| Formula | Symmetry | Case | Functional | Result |
|---|---|---|---|---|
| monoclinic Sr$_2$Ru$_2$As$_2$N | C2/m, No. 12 | - | r2SCAN+SOC | density of states within about 0.4 eV of the Fermi level 0.475 states/eV per atom |
| rhombohedral MgVI$_4$ | R$\bar{3}$m, No. 166 | - | DD-r2SCANH | calculated widest gap near the Fermi level 4.433 eV; calculated gap between filled and empty levels 4.433 eV; largest spin moment on one atom 2.711 μB |
| orthorhombic Hf$_2$ZrTiN$_2$ | Amm2, No. 38 | - | r2SCAN+SOC | density of states within about 0.4 eV of the Fermi level 0.429 states/eV per atom |
| GdTaO4 | P2/c | Te substituting for Ta, 1 in 4 | r²SCAN | substitution energy 8.14 eV |